C10H10AuN2S8 (No. 2) / r2SCAN+rVV10 / mean Bader basin volume (N): 17.7 Å³ / mean Bader basin volume (H): 6.6 Å³ / mean Bader basin volume (Au): 21.1 Å³ / mean Bader basin volume (C): 9.1 Å³ / mean Bader basin volume (S): 23.7 Å³